Calculated properties

When NaAgH2O2 (Pma2) (-1.2% biaxial strain in the (010) plane) is calculated with DFT-PBEsol, the energy difference ΔE with respect to the unstrained lattice is 0.809 meV atom⁻¹ and the mean in-plane stress σ_∥ (positive = tensile) is -0.813 GPa.

We ran RPBE on wurtzite GaN (P6₃mc) (+3.6% shear strain between [0001] and [11-20]) and found that its energy difference ΔE with respect to the unstrained lattice is 3.986 meV atom⁻¹ and its tangential stress is 2.980 GPa.